1. Ti$_5$Ru(10-10) in P6$_3$/mmc, film thickness 4.7 Å: HSE06 mean density of states in a window of roughly ±0.2 eV centred on E$_F$ 0.779 states/eV per atom
2. BaPbHf$_2$O$_6$ in Imm2, N on the O site (site 1 of 3), site fraction 1/18: DD-PBE0 (remark: doubtful: the run may have ended in a false, metastable or unconverged electronic or spin state) calculated widest DOS gap near the Fermi level E$_F$ 3.095 eV, calculated energy gap between occupied and unoccupied states 0.051 eV, largest local spin magnetic moment μ$_{spin}$ 0.711 μ_B